Calculated properties

crystal  space group  system  method  remark  lowest optical phonon at the zone centre (negative if imaginary) [cm⁻¹]
FrPtF6 (francium platinum fluoride)  R-3m  -  HSE03  doubtful: the cell isn't fully relaxed  -366.6
FeK2GeTe4  I-42m  uniaxial [001] strain of +0.5%  r²SCAN  -  -292.8
Sb3AlN3As  Pm  -  r²SCAN  -  -112.3
Rb2PtSe2 (rubidium platinum selenide)  Immm  -  GGA-PBEsol  -  53.84